Computed values

formula & case & functional & remark & C_Q (e²qQ/h) of ¹⁷O [MHz] \\
\hline
amorphous InGaZnO$_{4}$ quenched at 3 K/ps & O atom (bonded to 2 In and 2 Zn; 3.41 Å from the defect) at interstitial H (charge +1; as a hydroxyl; nearest metals Zn at 2.4 Å, In at 2.6 Å, In at 2.7 Å, Zn at 2.9 Å and Zn at 3.0 Å) & LAK on r2SCAN geometries & such values missed their lab check; a learned potential made the glass & 1.65 \\